DFT results

At the r2SCAN level, CoRh5Al4 (space group P4/mmm, no. 123) shows a first-neighbor distance r(Rh–Al) of 2.53 angstrom and a first-neighbor distance r(Co–Rh) of 2.61 angstrom.